Crystal; Symmetry; Method; Lowest zone-center optical phonon frequency (negative if imaginary) [cm⁻¹]; Phonon resistivity ρph perpendicular to c at T = 300 K [micro-ohm cm]; ρc (phonon-limited, 300 K) [micro-ohm cm]; Electron-phonon mass enhancement parameter λ; Electron mean free path λ (300 K) [nm]
intermetallic Hf3RuIn2; P4/mmm; PBEsol; 45.34; 61.52; 116.7; 1.026; 3.299